Computed values

CdCu3S4 [Amm2, No. 38]; DFT (PBE); density of states within about 0.2 eV of the Fermi level: 0.787 states/eV per atom